Calculated properties

monoclinic lanthanum indium gallium oxide La2InGaO6 (P21/c, #14) by r2SCAN meta-GGA -> vib. free energy (50 K) 55 meV per atom, vib. free energy (100 K) 53 meV per atom, vib. free energy (200 K) 42 meV per atom, vib. free energy (298 K) 23 meV per atom, vib. free energy (600 K) -75 meV per atom, vib. free energy (1000 K) -262 meV per atom
hexagonal LaBr3, free carriers (electrons) by r²SCAN + spin-orbit coupling (remark: The electrons are so heavy that they may hop rather than move in bands, which the calculation assumes) -> peak relaxation-time-normalized power factor at 300 K 1.4 ×10¹⁰ W/(m K² s), peak relaxation-time-normalized power factor at 600 K 1.2 ×10¹⁰ W/(m K² s), peak relaxation-time-normalized power factor at 900 K 0.96 ×10¹⁰ W/(m K² s)
trigonal Sr3Te2S (P-3m1, #164), free carriers (electrons) by HSE06 + spin-orbit coupling -> S at carrier concentration 1e+18 cm⁻³ and T = 300 K -484 μV/K, S at carrier concentration 1e+19 cm⁻³ and T = 300 K -289 μV/K, S at carrier concentration 1e+20 cm⁻³ and T = 300 K -116 μV/K, S at carrier concentration 1e+21 cm⁻³ and T = 300 K -29 μV/K
monoclinic Ag2SiS3 (Cc, #9) by r2SCAN meta-GGA -> high-frequency dielectric constant 6.23, ionic dielectric constant 2.97, RI 2.50, birefringence 0.099, optical reflectivity at photon energies below E_g 0.183, electronic polarisability 19.3 Å³ per formula unit
Cu3PSe2S2 (Pmn21), holes by HSE06 + spin-orbit coupling -> S at carrier concentration 1e+18 cm⁻³ and T = 300 K 505 μV/K, S at carrier concentration 1e+19 cm⁻³ and T = 300 K 311 μV/K, S at carrier concentration 1e+20 cm⁻³ and T = 300 K 150 μV/K, S at carrier concentration 1e+21 cm⁻³ and T = 300 K 52 μV/K
monoclinic CoBa2Si2O7, calculated at 600 K by r²SCAN+U -> lattice thermal conductivity (κ_l) along [100] 1.9 W/(m K), κ_L,b 1.4 W/(m K), lattice thermal conductivity along [001] 1.9 W/(m K)
monoclinic nickel platinum sulfide NiPtS4 (P2/m, #10) by r²SCAN+rVV10 -> single-axis rms displacement u_rms (Ni, 0 K) 0.039 Å, single-axis rms displacement u_rms (Pt, 0 K) 0.029 Å, single-axis rms displacement u_rms (S, 0 K) 0.047 Å
monoclinic RbH2PO4·H2O (P21/c, #14), p-type transport by r²SCAN + spin-orbit coupling (remark: The holes are so heavy that they may hop rather than move in bands, which the calculation assumes) -> S at carrier concentration 1e+18 cm⁻³ and T = 300 K 794 μV/K, S at carrier concentration 1e+19 cm⁻³ and T = 300 K 596 μV/K, S at carrier concentration 1e+20 cm⁻³ and T = 300 K 398 μV/K, S at carrier concentration 1e+21 cm⁻³ and T = 300 K 201 μV/K